Calculated properties

A surface Hf atom (bonded to 5 O, and to 2 Cl of the adsorbate; 0.8 Å below the adsorbate-free surface's top heavy atom) beside intact adsorbed Si2Cl6 on clean (001) face of HfO₂ in the monoclinic phase (θ = 0.95 nm⁻²) was studied in PBEsol ΔSCF on r2SCAN+rVV10 geometries (remark: its lab check passed, but had no case like this; the surface is metastable, as it has a lower form; its calibration, in a metal, may not carry over; at best metastable, as a reacted form is lower; less sure for a transition metal in a compound), where its Hf 4f7/2 binding energy (referenced to the vacuum level of the adsorbate-free surface, calibrated to one measured line) equals 21.88 eV.